With ωB97X-D3(BJ), we obtain for gaseous In(NEtMe)2 (name: bis(ethylmethylamido)indium) a Hirshfeld charge on In of 0.39 e, a Hirshfeld charge on each ethylmethylamido ligand of -0.20 e, a Hirshfeld spin population ρ_spin(In) of 0.58 and a Hirshfeld spin population on each ethylmethylamido ligand of 0.21.

With ωB97X-D3(BJ), we obtain for gaseous InMe2(NMe3)⁺ (singlet, cation of: dimethyl(trimethylamine)indium) a Hirshfeld charge on In of 0.72 e, a net Hirshfeld charge of each methyl (CH3) ligand of -0.07 e and a Hirshfeld charge on the trimethylamine ligand of 0.41 e.

With ωB97X-D3(BJ), we obtain for gaseous InH2(NHMe)⁺ (doublet, cation of: dihydrido(methylamido)indium) a Hirshfeld charge on In of 0.77 e, a Hirshfeld charge of each terminal hydrogen attached directly to the central indium of -0.07 e, a Hirshfeld charge on the methylamido ligand of 0.37 e, a Hirshfeld spin population ρ_spin(In) of 0.03, a Hirshfeld spin population per terminal H on the central In of 0 and a Hirshfeld spin population on the methylamido ligand of 0.97.

Calculations on gaseous In(C5Me5)Me2 (name: dimethyl(pentamethylcyclopentadienyl)indium) with ωB97X-D3(BJ) yield a Hirshfeld charge on In of 0.55 e, a Hirshfeld charge on the pentamethylcyclopentadienyl ligand of -0.20 e, a min. Hirshfeld charge per Me ligand of -0.19 e and a highest Hirshfeld charge on any one methyl ligand of -0.17 e.

Calculations on gaseous InMe2(NSi2H6) (name: (disilylamido)dimethylindium) with ωB97X-D3(BJ) yield a Hirshfeld charge on In of 0.66 e, a net Hirshfeld charge of each methyl (CH3) ligand of -0.14 e and a Hirshfeld charge on the disilylamido ligand of -0.37 e.

Calculations on gaseous InCl2(OH2)⁻ (singlet, anion of: aquadichloroindium) with ωB97X-D3(BJ) yield a Hirshfeld charge on In of 0.05 e, a net charge on each Cl atom from Hirshfeld population analysis of -0.49 e and a Hirshfeld charge on the aqua ligand of -0.08 e.

Calculations on gaseous InMe(OMe) (name: methoxo(methyl)indium) with ωB97X-D3(BJ) yield a Hirshfeld charge on In of 0.47 e, a Hirshfeld fragment charge of the CH3 ligand of -0.13 e, a Hirshfeld charge on the methoxy ligand of -0.34 e, a Hirshfeld spin population ρ_spin(In) of 0.65, a Hirshfeld-partitioned spin population of the methyl fragment of 0.24 and a sum of Hirshfeld atomic spin populations over the methoxo ligand of 0.11.

Calculations on gaseous InCl2(AsH3)⁻ (singlet, anion of: (arsine)dichloroindium) with ωB97X-D3(BJ) yield a Hirshfeld charge on In of 0.03 e, a minimum Hirshfeld atomic charge q(Cl) of -0.49 e, a highest Hirshfeld charge on any Cl atom of -0.48 e and a Hirshfeld charge on the arsine ligand of -0.06 e.

With ωB97X-D3(BJ), we obtain for gaseous InMe2(OCH2CF3)⁻ (doublet, anion of: dimethyl(2,2,2-trifluoroethoxo)indium) a Hirshfeld charge on In of 0.21 e, a min. Hirshfeld charge per Me ligand of -0.33 e, a highest Hirshfeld charge on any one methyl ligand of -0.32 e, a Hirshfeld charge on the 2,2,2-trifluoroethoxo ligand of -0.56 e, a Hirshfeld spin population ρ_spin(In) of 0.72 and a Hirshfeld spin population ρ_spin of each coordinated methyl group of 0.11.

With ωB97X-D3(BJ), we obtain for gaseous InMe(NHMe) (name: methyl(methylamido)indium) a Hirshfeld charge on In of 0.41 e, a Hirshfeld fragment charge of the CH3 ligand of -0.17 e, a Hirshfeld charge on the methylamido ligand of -0.25 e, a Hirshfeld spin population ρ_spin(In) of 0.72, a Hirshfeld-partitioned spin population of the methyl fragment of 0.20 and a Hirshfeld spin population on the methylamido ligand of 0.08.

With ωB97X-D3(BJ), we obtain for gaseous InOCl⁺ (doublet, cation of: chlorooxoindium) a Hirshfeld charge on In of 1.13 e, a Hirshfeld charge on O of -0.13 e, a Hirshfeld charge on Cl of 0.00 e, a Hirshfeld spin population ρ_spin(In) of 0.03, a Hirshfeld spin population ρ_spin(O) of 0.98 and a Hirshfeld spin population ρ_spin(Cl) of -0.01.

Calculations on gaseous InHF (name: fluorohydridoindium) with ωB97X-D3(BJ) yield a Hirshfeld charge on In of 0.49 e, a Hirshfeld charge on H of -0.10 e, a Hirshfeld charge on F of -0.39 e, a Hirshfeld spin population ρ_spin(In) of 0.71, a Hirshfeld spin population ρ_spin(H) of 0.22 and a Hirshfeld spin population ρ_spin(F) of 0.07.

Calculations on gaseous InMe2(dmae) (name: (2-dimethylaminoethoxo)dimethylindium) with ωB97X-D3(BJ) yield a Hirshfeld charge on In of 0.55 e, a net Hirshfeld charge of each methyl (CH3) ligand of -0.20 e and a Hirshfeld charge on the 2-dimethylaminoethoxo ligand of -0.15 e.

With ωB97X-D3(BJ), we obtain for gaseous InMe2(Me-amd)⁺ (doublet, cation of: (N,N'-dimethylacetamidinato)dimethylindium) a Hirshfeld charge on In of 0.66 e, a net Hirshfeld charge of each methyl (CH3) ligand of -0.10 e, a Hirshfeld charge on the N,N'-dimethylacetamidinato ligand of 0.54 e, a Hirshfeld spin population ρ_spin(In) of 0.01, a Hirshfeld spin population ρ_spin of each coordinated methyl group of 0 and a Hirshfeld spin population on the N,N'-dimethylacetamidinato ligand of 0.99.

With ωB97X-D3(BJ), we obtain for gaseous InCl(PH3)⁻ (doublet, anion of: chloro(phosphine)indium) a Hirshfeld charge on In of -0.43 e, a Hirshfeld charge on Cl of -0.51 e, a Hirshfeld charge of the phosphine ligand of -0.06 e, a Hirshfeld spin population ρ_spin(In) of 0.89, a Hirshfeld spin population ρ_spin(Cl) of 0.04 and a PH3 ligand spin population (Hirshfeld) of 0.07.

Calculations on gaseous InH3(CO)⁻ (doublet, anion of: carbonyltrihydridoindium) with ωB97X-D3(BJ) yield a Hirshfeld charge on In of 0.12 e, a net charge on each H atom from Hirshfeld population analysis of -0.22 e, a carbonyl ligand Hirshfeld charge q(CO) of -0.46 e, a Hirshfeld spin population ρ_spin(In) of 0.20, a spin population (Hirshfeld) of each hydrogen atom of 0.01 and a Hirshfeld ρ_s(CO ligand) of 0.75.